## fluorinated wurtzite ZnO(10-10) with 11.9 F per nm², surface F atom (bonded to 3 Zn; 1.3 Å below the adsorbate-free surface's top heavy atom) beside reacted MoF6 (split into F5MoO (with O from the slab, on Zn) and F (on Zn)), at a coverage of 0.75/nm²
r2SCAN+rVV10 results
remark: the surface is metastable, as it has a lower form; other products may be lower
shortest F–Zn bond: 1.93 angstrom
largest bond length d(F–Zn): 2.18 angstrom